With RPBE at r2SCAN's lattice, we obtain for C on Al's site next to Ge on Al's site in α-Al2O3 [R-3c] (charge +2, C3 symmetry) an average distance between the defect C atom and 3 neighboring O atoms of 1.306 angstrom.

With r2SCAN meta-GGA, we obtain for C on Si's site next to interstitial O in α-quartz SiO2 [P3221] (charge +1, C1 symmetry) an average distance between the defect C atom and 3 neighboring O atoms of 1.283 angstrom, an O–O bond length at the defect of 1.340 angstrom and a total spin magnetic moment of 1 μ_B.